Computed values

1. Mn3MoTi2 (P4/mmm): PET-OMat-S (machine-learned potential) bulk modulus 192 GPa
2. Zn3CdSe2Te2 (P3m1), mercury-for-cadmium substitution, sublattice concentration 1/4: mBEEF (remark: doubtful: it includes the strain energy of another functional's geometry) substitution energy 0.7 eV
3. Mo8V (I4/mmm): PBEsol elastic constant C33 489.4 GPa, elastic constant C44 103.1 GPa, Poisson's ratio (Hill average) 0.302, longitudinal speed of sound in a polycrystal 6.607 km/s, transverse speed of sound in a polycrystal 3.517 km/s, elastic Debye temperature 473.8 K
4. CoI3 (C2/m): HSE06 calculated band gap 1.6 eV
5. TaZr2Ge6 (C222), (001) slab, 6.9 Å slab: HSE06 density of states within about 0.2 eV of the Fermi level 0.537 states/eV per atom
6. ZrTiHf2O8 (I-4): r2SCAN density 7.884 g/cm³, mean distance to the nearest neighbour 1.974 Å, lattice constant a 5.023 Å, lattice constant c 10.42 Å, mean distance from Hf to its 4 nearest neighbours 2.111 Å, mean distance from Ti to its 4 nearest neighbours 1.851 Å
7. RbCuMnTe2 (Imm2), neutral Te-on-Mn antisite, 30-atom cell: SOGGA net spin moment of the cell 5.001 μB, largest spin moment on one atom 3.944 μB
8. MoHf2N3 (P-6m2), carbon-for-nitrogen substitution (site 3 of 3), sublattice concentration 1/24: r2SCAN lattice constant a 3.050 Å, lattice constant c 16.52 Å, mean distance from the doped site to its 6 nearest neighbours 2.219 Å, change in volume per atom 0.282 %
9. Ir2Ti (Cmmm), (100) slab, 5.8 Å slab: PBEsol density of states within about 0.2 eV of the Fermi level 1.034 states/eV per atom
10. Al2Ga2Yb (I4/mmm), neutral aluminum on the ytterbium site, 25-atom host supercell, chemical potentials taken from the elemental phases: PBEsol defect formation energy 2.8 eV
11. Zn7AuPt2 (P3m1), (11-20) slab, 4.3 Å slab: r2SCAN mean distance to the nearest neighbour 2.514 Å, distance between the film's outermost nuclei 3.183 Å, shortest distance between two atoms 2.476 Å
12. Th2NSbO (I-4m2), (100) slab, 10.0 Å slab: LDA (remark: doubtful: it includes the strain energy of another functional's geometry) surface energy 1.6 J/m2
13. Nb3As2P (Imm2): MACE-MPA-0 (machine-learned potential) bulk modulus 194 GPa
14. NiAs-type AlP: r2SCAN density of states within about 0.4 eV of the Fermi level 0.154 states/eV per atom
15. V3WSeTe7 (R3m), neutral selenium on the tellurium site (site 7 of 7), 36-atom host supercell, chemical potentials taken from the elemental phases: rVV10 defect formation energy -0.6 eV
16. HfPt2S6 (R-3): r2SCAN+D3(BJ) volume 20 Å³/atom
17. TiS2I2 (C2/m), sheet, 3-layer stack: r2SCAN+D3(BJ) cleavage energy 0.2 J/m2
18. NiPdScMg (F-43m), neutral missing nickel atom, 32-atom host supercell, chemical potentials taken from the elemental phases: r2SCAN+rVV10 defect formation energy 0.7 eV
19. Zn3La4Si5 (P-6m2), mercury-for-zinc substitution (site 2 of 2), sublattice concentration 1/9: r2SCAN+SOC density of states within about 0.4 eV of the Fermi level 0.430 states/eV per atom
20. ZrSn4S10, sheet: HSE06 electron affinity 5.5 eV
21. InCdSbS (R3m), (11-20) slab, 8.8 Å slab: TM electron affinity 3.9 eV
22. TaZrSi (I4/mmm), (001) slab, 21.9 Å slab: HSE03 work function 3.1 eV
23. Rb2CaZn2Se4 (C2/m), (010) surface, 4.1 Å film: HISS calculated smallest direct gap 3.454 eV
24. Zr2Al4C5 (C2/m), selenium-for-carbon substitution (next to 6 Zr), sublattice concentration 1/15: r2SCAN density of states within about 0.4 eV of the Fermi level 0.140 states/eV per atom